When an In atom (bonded to 4 O; to 5 O without the defect; 2.65 Å from the defect) at an O vacancy holding one H (charge +1; as H on metal; the missing O was bonded to 2 In, 1 Ga and 1 Zn; nearest metals Zn at 2.1 Å, Ga at 2.2 Å, In at 2.6 Å, In at 2.7 Å and Ga at 3.3 Å) in underdense amorphous InGaZnO4 of density 4.75 g/cm³ is calculated with r2SCAN (remark: not checked against measurements; a learned potential made the glass; without the cell's charged background, about 0.2 eV higher per unit of positive charge; with the core hole its sign may differ), the initial-state In 1s binding-energy shift (relative to its element's mean in the defect-free film) is 0.55 eV and the initial-state In 1s binding-energy shift (relative to the same atom without the defect) is 0.57 eV.
We ran HSE06 on r2SCAN+rVV10 geometries on Fe in place of Li at the 180° domain wall on (11-20) in R3c LiNbO3 (the Y wall, charge +2, defect at (0.25, 0.25, 0.25) of the non-polar parent's rhombohedral cell, one defect per 82 Å² of wall) (remark: not checked against measurements) and found that its barrier for the same area of wall without the defect is 0.219 eV.
When the reactant complex (RC) for Al(CH3)2Cl + HN(CH3)2 → Al(N(CH3)2)(CH3)2 + HCl (protolysis, gas phase) (total electron spin 0) is calculated with PW6B95-D3(BJ)//ωB97X-D3(BJ) (remark: not checked against measurements), the enthalpy at 298 K relative to the separated reactants is -130.6 kJ/mol.
We ran HSE06 on r2SCAN geometries on an O atom (bonded to 2 In and 2 Ga; 3.47 Å from the defect) at interstitial H (charge -1; as H on metal; nearest metals In at 1.8 Å, In at 2.1 Å, Ga at 3.3 Å, Zn at 3.4 Å and In at 3.6 Å) in amorphous InGaZnO_x (In/Ga/Zn molar ratio 2/2/1) (remark: such values missed their lab check; a learned potential made the glass; usually not the lowest form at this charge; the sign means little, as η is near 1) and found that its quadrupole coupling C_Q of ¹⁷O is 2.64 MHz.
When an isolated [2-1-10] nanowire with a diameter of 1.21 nm, made of Ru (P63/mmc) (23-atom repeat unit) is calculated with r2SCAN (remark: magnetic here, unlike the bulk, perhaps spuriously; functionals differ widely on its moments; its moments gain little, and may vanish with more k-points), the largest atomic magnetic moment is 0.54 μB, the lowest atomic magnetic moment (negative if opposed to the largest) is -0.29 μB and the net sum of the atomic magnetic moments (per 23-atom cell) is 1.28 μB.
When an ordered monolayer of the aminosilane C10H12F5NSi (O-H* + R-SiMe2(NMe2) → O-SiMe2R* + HNMe2, R = pentafluorophenyl) on α-cristobalite SiO2(101) with 4.9 single silanols per nm² (2.45 molecules per nm², 2 per cell) is calculated with r2SCAN+rVV10 on rev-vdW-DF2 geometries (remark: this kind of calculation missed its lab check; such changes were mostly too negative), the change in work function on coating (the step in the vacuum level, with no band bending) is 0.19 eV.
We ran r2SCAN on HSE06 geometries on lithium substituting for hafnium in monoclinic HfO2 (charge -2, spin 1/2, about C1 symmetry, nucleus: Hf with 7 O at 2.04 to 2.26 Å, 4.76 Å from the atom with the most spin) (remark: this charge is never the stable one) and found that its net spin on the atom (in its Voronoi cell) is 0.001 electrons.
We ran ωB97M-V/C-PCM//B3LYP-D4 on the aqueous cleavage of the B-O bond of B(OH)2-OSi(OH)3 (a cluster model of borosilicate glass) by water (helped by ethylenediamine) (associative attack at 1 molar etchant, with 3 more water molecules included explicitly) (remark: this method missed its lab check; the change with temperature is unreliable) and found that its log10 of the Eyring rate per bond in s⁻¹ (80 °C, 1 mol/L of etchant) is 5.4.
When the etch step *CuCl + *Cl → CuCl2(g) (the Cu is an adatom, and takes Cl from the terrace) on Cu(111) with a terrace Cl density of 4.6 per nm² (surface unit cell of 0.88 nm²) is calculated with RPBE//r2SCAN+rVV10 (remark: not checked against measurements), the activation barrier is 0.13 eV and the reverse barrier (from the adsorbed products) is 0.62 eV.
When 4H-SiC (P63mc) with Bi on 2.08% of the Si sites (1.0×10²¹ cm⁻³) (periodic array of neutral dopants, site beside 4 C (quasi-cubic), at the undoped r2SCAN lattice, site symmetry 3m, no spin-orbit coupling) is calculated with TASK on r2SCAN geometries (remark: not checked against measurements; another form is close in energy, and other methods may prefer it), the computed mean energy of the majority-spin Bi s level in the gap (above the valence band edge) is 2.77 eV, the computed bottom of the majority-spin Bi s level in the gap (above the valence band edge) is 2.29 eV, the computed top of the majority-spin Bi s level in the gap (above the valence band edge) is 2.98 eV, the filling of the majority-spin Bi s level in the gap is 62 % and the share on Bi of the majority-spin Bi s level in the gap is 31 %.
When an unsupported 10-cation-layer ZrO2 (101) slab cleaved from the tetragonal P42/nmc phase (indices based on a 3.6 × 3.6 × 5.2 Å unit cell, bare surfaces) is calculated with r2SCAN+rVV10 (remark: not checked against measurements; the k-mesh can miss a band edge), the electron affinity (from the bulk band edge, mean of both faces) is 2.96 eV.
We ran r2SCAN + Landauer transport on interstitial hydrogen in the asymmetric Σ75 52.2° grain boundary (3 -4 0)/(2 -11 10) of body-centred cubic molybdenum (ML-potential energy ranking 1 of 210 (1 = lowest energy), solute loading 0.67 atoms per nm²) (remark: this method missed its lab check on pure metals' clean boundaries) and found that its specific resistance added to the clean boundary's is 0.010 fΩ m², its specific resistance is 0.954 fΩ m², its mean electron reflection probability (incident from the (3 -4 0) grain) is 53.3 %, its mean electron reflection probability (incident from the (2 -11 10) grain) is 52.6 % and its Landauer conductance per area is 0.5545 ×10¹⁵ S/m².
We ran r2SCAN+rVV10 on AsH3 adsorbed on F-terminated Si(100)-(2×1) with one F per dimer atom (0.85 intact molecules per nm²) and found that its shortest nonbonded distance from adsorbate As to surface F is 2.99 Å and its largest change in As-H bond length on adsorption is -0.008 Å.
When the reaction [C4H9S]* + WF6 → F* + [C4H9S]WF5 at a full inhibitor layer of butanethiol (bound by BuSH → C4H9S* + ½ H2; 5.6 per nm²) on bare TiN(100) surface (1.78 nm² surface unit cell) is calculated with r2SCAN+rVV10 (remark: not checked against measurements; other bonds change too; the reference layer relaxed to a lower form), the reaction energy (from the separated reactants to the separated products) is 1.09 eV.
When the hydrogen interstitial in zinc-blende Si0.5Ge0.5 (an ordered alloy, charge +1, C3v symmetry, atom: the defect's H, with 1 Si and 1 Ge as neighbours) is calculated with r2SCAN, the on-site force constant (stiffest axis, with all other atoms held) is 15.6 eV/Å², the on-site force constant (middle axis, with all other atoms held) is 0.38 eV/Å², the on-site force constant (softest axis, with all other atoms held) is 0.37 eV/Å² and the harmonic zero-point energy with H less that with D is 48 meV.
When Zn_Ga at the Ga core of the 30° Shockley partial dislocation in GaAs (gallium arsenide) (F-43m) (Burgers vector 1/6⟨112⟩, line along ⟨110⟩, glide plane (111), core structure: glide set, with its core atoms paired along the line, one defect per 16.0 Å of line) is calculated with r2SCAN (remark: this method missed its lab check in Si; includes the potential of a charged line, which depends on the cell), the binding energy to the dislocation (positive if they attract, Fermi level at mid-gap, charge +1 at the core and -1 in the bulk) is 0.19 eV and the binding energy to the dislocation (positive if they attract, charge -1) is 0.00 eV.
When the splitting of surface-bound CH3CCH into surface-bound CH3CC and H on the Al/Ni-terminated (110) face of NiAl already carrying 12.8 adsorbed aluminum atoms per square nanometer (0.94 nm² surface supercell) is calculated with RPBE//rev-vdW-DF2 (remark: not checked against measurements), the reaction energy (each species adsorbed separately) is 0.97 eV.
When Os_Au at the (111) intrinsic stacking fault in Au (Fm-3m) is calculated with r2SCAN (remark: this method missed its lab check), the change in the fault energy per 1% of sites (estimated for a dilute random solution) is 6.7 mJ/m².
When the reaction Ru(PhEt)(Et-chd) → Ru(PhEt)* + Et-chd (Ru(PhEt)(Et-chd) = (1-ethyl-1,4-cyclohexadiene)(ethylbenzene)ruthenium) on AlN(0001), with NH2 on three in four of the top Al atoms and NH3 on the rest (1.00 nm² cell) is calculated with HSE06-D3(BJ)//r2SCAN+rVV10 (remark: r2SCAN+rVV10 missed its lab check on barriers; a lower path may exist; from a constrained structure, not a true saddle; the polar slab has an unscreened field), the transition-state energy (relative to the separated reactants) is 1.14 eV.
We ran r2SCAN+rVV10//rev-vdW-DF2 on IrCl2* dissociation to IrCl* + Cl* at the (111) surface of iridium (remark: this method puts whole depositions too far uphill; a bond is so stretched that an adsorbate may be little more than its pieces) and found that its reaction energy (each species adsorbed separately) is -0.29 eV.
When the reaction HexSH → C6H13S* + H* (by S-H scission, opening one of the surface's Si-N bonds; HexSH = hexanethiol) on a-Si3N4 with 4.3 NH2/nm² and 4.3 NH/nm² (1.16 nm² surface unit cell) is calculated with rev-vdW-DF2//r2SCAN+rVV10 (remark: r2SCAN+rVV10 missed its lab check on barriers; its edge-sharing tetrahedra may be unusually reactive; one patch of a glass that a learned potential made; the slab has a lower form), the activation barrier (from the adsorbed state) is 0.70 eV and the transition-state energy (relative to the separated reactants) is -0.10 eV.
We ran HSE06 on vacant O site near the boundary between non-crystalline HfO2 and non-crystalline Al2O3 (4.1 Å from interface 2 in a-HfO2, coordinated by 3 Hf) (remark: one site in one model; the glass itself may hold the carrier; this method missed its lab check; includes rebonding) and found that its vertical level above valence band of amorphous HfO2 (charge 0 to +1) is 3.50 eV, its relaxation energy after the vertical transition (charge 0 to +1) is 1.32 eV and its mass-weighted displacement ΔQ between the charge states (+1/0) is 14.0 amu^½ Å.
We ran ωB97X-D3(BJ) on gaseous RuH(PhEt)(NH2) (PhEt: ethylbenzene) and found that its dipole moment is 2.90 D.
When ZrO2 in the tetragonal P42/nmc structure with La replacing 6.25% of the cations and F replacing 3.12% of the anions (zero stress, one Zr30La2O62F2 special quasirandom structure (SQS)) is calculated with HSE06 (remark: not checked against measurements), the computed band gap (counting any defect levels) is 5.69 eV.